* Cd2CuAs2O8 in P-1, #2: PBEsol+DMFT largest long-lived d-shell local moment in the paramagnetic state 0.856 Bohr magnetons, largest equal-time local magnetic moment of any d shell 0.939 Bohr magnetons